Formula & System & Method & Remark & Total gallium spin population [electrons] & Total oxygen spin population [electrons] & Total tin spin population [electrons] \\
\hline
β-Ga2O3 & v_Ga-Sn_Ga pair, charge -1, spin 1/2, on the Ga site with 4 O at a mean 1.84 Å and the Ga site with 4 O at a mean 1.84 Å, about Cs symmetry & r²SCAN on HSE06 geometries & this charge is never the stable one & -0.02 & 1.02 & 0.00 \\